Task: estimate the DFT-r2SCAN result for Cd2GeSiBi4 (I-4) (under an applied pressure of 3 GPa).
Answer: DOS within ~0.2 eV of E_F 0.035 states/eV per atom

Task: estimate the DFT-PBEsol result for Rh3Co (Pm-3m).
Answer: DOS within ~0.2 eV of E_F 1.537 states/eV per atom, ⟨v_F⟩ 3.438 10⁵ m/s, spin polarization near E_F 4.63 % and highest spin moment of any atom 1.812 μ_B

Task: estimate the DFT (LDA) result for Nb2Ru5Ir (Amm2) (cell parameters taken from V2Ru5Ir).
Answer: DOS within ~0.2 eV of E_F 1.167 states/eV per atom

Q: What does DFT-r2SCAN give for SrNiSn2Ge (I4mm)?
A: The DOS within ~0.2 eV of E_F is 0.291 states/eV per atom, the direction-averaged Drude plasma frequency is 3.952 eV, the in-plane Drude plasma frequency is 4.088 eV, the unscreened plasma frequency along c is 3.664 eV, the ρ_0λ averaged over transport directions is 22.43 10⁻¹⁶ Ω m² and the (ρλ)_ab is 22.22 10⁻¹⁶ Ω m².

Task: estimate the optB88-vdW result for ScHfSnN (P6_3mc).
Answer: DOS within ~0.2 eV of E_F 0.397 states/eV per atom

Q: What does MS-B86bl give for Cr3Si-type Ti3Pt (under biaxial strain of -1% in the (111) plane)?
A: The DOS within ~0.2 eV of E_F is 1.186 states/eV per atom, the E_strain is 2.799 meV/atom and the mean biaxial stress (tension positive) is -2.462 GPa.

Task: estimate the DFT-PBEsol result for TiTaPd2Si2 (Amm2).
Answer: DOS within ~0.2 eV of E_F 0.704 states/eV per atom, Voigt–Reuss–Hill shear modulus 37.65 GPa, VRH Young's modulus 105.2 GPa, Poisson's ratio from the Hill-averaged bulk and shear moduli 0.397, polycrystalline longitudinal elastic wave velocity v_l 4.878 km s⁻¹ and S-wave velocity of the polycrystalline material 2.017 km s⁻¹

Task: estimate the LDA (VWN) result for HfTi3C2N2 (Pmmm).
Answer: DOS within ~0.2 eV of E_F 0.294 states/eV per atom